Calculated properties

| Formula | Symmetry | Case | Functional | Bulk modulus K [GPa] |
|---|---|---|---|---|
| PdPtAu2 | P-6m2 | 1 + 1 superlattice | DFT (LDA) | 227 |